DFT results

Formula  Symmetry  System  Theory  Remark  Result
monoclinic hafnium(IV) oxide  -  phosphorus-for-oxygen substitution (PO), 3-fold Hf-coordinated O site, mean distance 2.08 Å, total magnetic moment 0 μB for q = +7 and 1 μB for q = +6  r2SCAN  it has rearranged away from the named sites; one charge is never the lowest (negative U); an unsure charge correction  ΔQ in the one-dimensional configuration coordinate diagram (+7/+6) 3.80 amu^½ Å; ΔR_max between charge states +7 and +6 0.51 angstrom
β-trisilicon tetranitride  No. 176  antimony-for-nitrogen substitution (SbN), nitrogen site having 3 silicon neighbours, mean distance 1.74 Å, excess of spin-up over spin-down worth 0 μB at charge +2 and 1 μB at charge +1, charge +2 relaxed to a metastable form  DD-r²SCAN  it has rearranged away from the named sites; one charge is never the lowest (negative U)  ΔQ in the one-dimensional configuration coordinate diagram (+2/+1) 2.68 amu^½ Å; ΔR_max between charge states +2 and +1 0.20 angstrom